ωB97X-D3(BJ) run on gaseous GeHBr2⁻, singlet, anion of: dibromogermyl radical finished: interatomic distance d(Ge-H) = 1.597 angstrom, distance between the central Ge atom and a coordinating Br atom = 2.472 angstrom, angle Br-Ge-Br = 99 deg, Br–Ge–H angle = 92 deg
ωB97M-V//ωB97X-D3(BJ) run on gaseous PtCl4, name: platinum tetrachloride (remark: not checked against measurements) finished: vertical ionization potential = 10.83 eV, vertical first electron affinity = 5.23 eV, adiabatic EA = 5.40 eV, vertical detachment energy of the anion = 5.53 eV
r2SCAN run on zirconium disilicide (space group Cmcm, No. 63), substitutional aluminum on the silicon site (Al_Si), Si site, Wyckoff 4c, nearest neighbor Si, dNN = 2.39 Å finished: relaxation volume V_rel calculated with a supercell of 216 lattice sites = 2.8 Å3, d_min(defect–Si) = 2.47 angstrom, Δr(Al), displacement of the defect atom from the site centre = 0.20 angstrom, Bader charge of the Al defect atom = 0.56 e
r2SCAN run on Mg and W co-doped wurtzite GaN (37.5% and 12.5% of cation sites, respectively), fully relaxed, single Ga₂₄Mg₁₈W₆N₄₈ SQS, single domain (remark: not checked against measurements; the gap is narrow, which makes responses unsure) finished: C11 = 244 GPa, C12 = 106 GPa, C13 = 81 GPa, C33 = 181 GPa, C44 = 67 GPa
r²SCAN+rVV10//rev-vdW-DF2 run on reaction Ni(Me-amd)2(g) → Ni(s) + HMe-amd(g) + CH3NC(CH3)NCH2(g), HMe-amd: N,N'-dimethylacetamidine, Me-amd: N,N'-dimethylacetamidinate (remark: this method missed its lab check, putting depositions too far uphill) finished: reaction energy (electronic) = 0.37 eV, reaction Gibbs energy at 200 °C with all gaseous species at partial pressures of 1 bar = -0.45 eV, reaction Gibbs energy at 300 °C with all gaseous species at partial pressures of 1 bar = -0.61 eV, reaction Gibbs energy at 400 °C with all gaseous species at partial pressures of 1 bar = -0.77 eV
optB88-vdW//rev-vdW-DF2 run on AlCl₃ adsorbed on the Mo (321) facet (remark: the same calculation in rev-vdW-DF2 missed its lab check; some starts fell apart, so it may be short-lived) finished: E_ads (negative if bound) = -3.44 eV, ΔEf (vs. Al(s), HCl(g), H₂(g)) = -6.72 eV
r²SCAN ΔSCF on r²SCAN+rVV10 geometries run on (101) face of alpha-cristobalite SiO₂ carrying 4.9 hydroxyls per square nanometre as single silanols, Si atom (in H4NSi; bonded to 2 H and N, and to O of the surface) of the adsorbed product of the step O-SiH2(NEt2)* + NH3 → O-SiH2(NH2)* + HNEt2 (earlier: SiH2(NEt2)2 binds at O-H and loses NEt2 as HNEt2), θ = 0.61 nm⁻² (remark: not checked against measurements; the product may have lower forms) finished: core-level Si 2p3/2 binding-energy shift (relative to Si bonded to 2 H and 2 N in gaseous SiH2(NEt2)2) = 1.56 eV, initial-state part of the Si 2p3/2 shift (relative to Si bonded to 2 H and 2 N in gaseous SiH2(NEt2)2) = 1.64 eV, final-state (screening) part of the Si 2p3/2 shift (relative to Si bonded to 2 H and 2 N in gaseous SiH2(NEt2)2) = -0.08 eV
PW6B95-D3(BJ) on a saddle from the learned potential OrbMol-v2 run on vapor-phase conversion of CuCl into Cu(SiH₂Cl)Cl₂ via SiH₂Cl₂ oxidative addition (remark: not checked against measurements; DFT didn't confirm this saddle) finished: electronic energy of the singlet transition state relative to the separated reactants = 0.7 kJ/mol